Computed values

PBEsol on HSE06 geometries predicts that the Zn_{Si}-Ge_{Si} complex in diamond cubic silicon (space group Fd-3m) (charge -1, spin 1/2, about Cs symmetry, nucleus: Si with 4 Si at 2.36 Å, 5.91 Å from the atom with the most spin, mean of 2 alike) (remark: sensitive to the k-mesh) has a Voronoi atomic spin population ρ of 0.013 electrons.